First-principles data

A Ge-for-P substitution in TiP₂O₆F₂ (#147) (1 out of 6) was studied in PET-OMat-S+D3(BJ) (machine-learned potential) (remark: doubtful: it relaxed to a cell whose proportions differ from the given one's by over 8%), where its energy of substitution equals 3.91 eV.